DFT results

Re at the Σ7 (321)[-111] STGB of bcc Mo, one segregated atom for every 0.93 nm² of boundary by r2SCAN (remark: not checked against measurements) → E_seg^FS (substitutional site in bulk Mo → as-cleaved surface site, negative = bound) 0.04 eV